Calculated properties

C interstitial near the interface of SiO2 on the (0001) and (000-1) faces of 4H-SiC, model 3 (depth 4.8 Å in the amorphous SiO2 from interface 1 with the Si-face (0001) 4H-SiC, bonds to 1 O and 1 Si when charged +2, to 1 O and 2 Si when charged -2) was studied in HSE06 (remark: one site in one model; the defect moves or rebonds away from this site), where its net spin moment, q = 0 equals 0.00 μB, its shortest bond length of the C atom, to O, charge state 0 equals 1.122 Å and its IAO charge of the C atom, charge state 0 equals 0.22 e.
O vacancy with added S near the amorphous La2O3/amorphous SiO2 interface (d_int = 1.8 Å (in a-La2O3, from interface #1)) was studied in HSE06 (remark: one site in one model; the passivant doesn't stay bonded at the defect; its depth differs with its charge), where its net spin moment, q = +6 equals 0.00 μB, its shortest bond length of the S atom, to O, charge state +6 equals 1.501 Å and its IAO charge of the S atom, charge state +6 equals 1.72 e.
Within HSE06, a regular Hf atom (as a self-trapping site) near the interface of HfO2/SiO2 on Si(001) (model 2) (amorphous HfO2 side of the first SiO2/HfO2 boundary, interface 2, depth 5.0 Å, site coordinated to 6 O) (remark: one site in one model) is found to have a net spin moment, q = 0 of 0.00 μB.
Within HSE06, C substituting for O, with H added, near the a-Al2O3/a-InGa3Zn2O8 interface (d_int = 1.8 Å (in a-InGa3Zn2O8, from interface #1)) (remark: one site in one model) is found to have a net spin moment, q = +2 of 1 μB and a Hirshfeld spin population of the most spin-polarized atom, C, charge state +2 of 0.44 μB.
N on Si's site near the interface of pseudomorphic Si0.75Ge0.25 on Si(001) (d = 7.2 Å into Si from interface 1, 4 bonded Si neighbours) was studied in HSE06 (remark: one site in one model), where its net spin moment, q = 0 equals 1 μB, its shortest bond length of the N atom, to Si, charge state 0 equals 1.835 Å, its IAO charge of the N atom, charge state 0 equals -0.96 e and its Hirshfeld spin population of the most spin-polarized atom, Si, charge state 0 equals 0.48 μB.
Within HSE06, Si-site N complexed with H in the vicinity of the Si(001)–Si3N4 interface (distance from interface 1 into the Si: 4.3 Å) (remark: one site in one model) is found to have a net spin moment, q = +1 of 1 μB and a Hirshfeld spin population of the most spin-polarized atom, Si, charge state +1 of 0.45 μB.
an isolated F atom on unsupported monolayer WSe2 (1H phase) with one upper-surface Se vacancy (where it lands from above) was studied in RPBE-D3(0) on r²SCAN+rVV10 geometries, where its total m_spin equals 1 μB.
Within HSE06, N on O's site with added F near the interface of amorphous SiO2 on amorphous InGaZnO4 (3.0 Å into the amorphous InGaZnO4 from interface 1) (remark: one site in one model) is found to have a net spin moment, q = -2 of 0.00 μB.
a •N≡Si2Ga dangling bond with an added H, near the interface of Si3N4 on polar-face Al0.25Ga0.75N (1.4 Å into the a-Si3N4 layer from interface 1 with the (0001) metal face of Al0.25Ga0.75N) was studied in HSE06 (remark: one site in one model), where its net spin moment, q = 0 equals 0.00 μB.
Within HSE06, O vacancy near the amorphous La2O3/amorphous HfO2 interface (interface 1, depth 0.5 Å into a-La2O3, CN(Hf) = 1, CN(La) = 3) (remark: one site in one model) is found to have a net spin moment, q = +2 of 0.00 μB and a smallest La-La interatomic distance across the vacant site (charge state +2) of 3.45 Å.
V_O + H near the interface of m-HfO2(001) on amorphous SiO2 (defect depth 0.8 Å from interface 2, host m-HfO2) was studied in HSE06 (remark: one site in one model), where its net spin moment, q = 0 equals 1 μB, its shortest bond length of the H atom, to Hf, charge state 0 equals 1.945 Å, its IAO charge of the H atom, charge state 0 equals -0.32 e and its Hirshfeld spin population of the most spin-polarized atom, Hf, charge state 0 equals 0.50 μB.
an As vacancy plus H close to the interface between Al2O3 and the cation-terminated (001) face of In0.5Ga0.5As (4.9 Å into In0.5Ga0.5As from interface 1 (cation-terminated top (001) face of In0.5Ga0.5As, in contact with Al2O3)) was studied in HSE06 (remark: one site in one model), where its net spin moment, q = +1 equals 1 μB, its shortest bond length of the H atom, to Ga, charge state +1 equals 1.593 Å, its IAO charge of the H atom, charge state +1 equals -0.12 e and its Hirshfeld spin population of the most spin-polarized atom, In, charge state +1 equals 0.32 μB.